compound  space group  theory  energy of mixing from B3As2Sb and B3P2Sb in the Imm2 structure [meV/atom]
B6As3PSb2  P1  RPA@r2SCAN  4.121
B₆AsP₃Sb₂  P1  RPA@r2SCAN  3.381